Calculated properties

CCSD(T)//ωB97X-D3(BJ) gives gaseous AlCl(NH2)2 (name: diamidochloroaluminium) (remark: not checked against measurements; the ion is at best metastable) an electron affinity E(optimized neutral) − E(optimized anion) of -0.01 eV and an anion VDE of 1.26 eV.
ωB97M-V//ωB97X-D3(BJ) predicts that gaseous Co(NO)(NCMe) (name: (acetonitrile)(nitrosyl)cobalt) (remark: not checked against measurements; spin-contaminated) has an electron affinity E(optimized neutral) − E(optimized anion) of 0.83 eV.
r²SCAN-D4//ωB97X-D3(BJ) gives gaseous Hf(OMe)4(OH2) (name: aquatetramethoxohafnium) (remark: not checked against measurements; more diffuse functions might bind the anion more; the ion is at best metastable) an electron affinity E(optimized neutral) − E(optimized anion) of 0.00 eV and an anion VDE of 0.19 eV.
r²SCAN-D4//ωB97X-D3(BJ) gives gaseous SiCl2(NMe2)2 (name: dichlorobis(dimethylamino)silane) (remark: not checked against measurements; the ion is at best metastable; a dipole-bound anion wouldn't show in this basis) an electron affinity E(optimized neutral) − E(optimized anion) of -0.03 eV.